First-principles data

β-gallium sesquioxide, complex formed by Ti on the Ga site and Ge on the Ga site (Ti_Ga–Ge_Ga), +1 charge state, spin-1/2, at Ga sites with 4 and 6 O neighbors at average distances of 1.84 and 2.00 Å respectively, near-C1 symmetry by PBEsol on HSE06 geometries => summed spin population Σρ(Ga) 0.11 electrons, summed spin population Σρ(Ge) 0.00 electrons, summed spin population Σρ(O) 0.17 electrons, summed spin population Σρ(Ti) 0.71 electrons
wurtzite GaN in P63mc, Re on Ga's site, charge +3, spin 1/2, about Cs symmetry by HSE06 => summed spin population Σρ(Ga) 0.10 electrons, summed spin population Σρ(N) 0.25 electrons, summed spin population Σρ(Re) 0.65 electrons
cubic gallium monophosphide, complex formed by a missing Ga atom and Si on the Ga site (V_Ga–Si_Ga), charge state 0, S = 1, approximately Cs symmetry by HSE06 => summed spin population Σρ(Ga) 0.17 electrons, summed spin population Σρ(P) 1.83 electrons, summed spin population Σρ(Si) 0.00 electrons
monoclinic zirconium(IV) oxide in P21/c, No. 14, complex formed by Ga on the Zr site and Ga on the Zr site (Ga_Zr–Ga_Zr), charge state -1, total spin 1/2, approximate point group C1 by r2SCAN on HSE06 geometries (remark: this charge is never the stable one) => summed spin population Σρ(Ga) -0.01 electrons, summed spin population Σρ(O) 1.03 electrons, summed spin population Σρ(Zr) -0.01 electrons
indium gallium zinc oxide in P2/m, No. 10, Re on the Ga site (Re_Ga), row-wise ordering of Ga and Zn, pseudo-C1 defect with charge q = +1 and electron spin S = 3/2 by r2SCAN on HSE06 geometries => summed spin population Σρ(Ga) 0.05 electrons, summed spin population Σρ(In) 0.02 electrons, summed spin population Σρ(O) 0.75 electrons, summed spin population Σρ(Re) 2.13 electrons, summed spin population Σρ(Zn) 0.04 electrons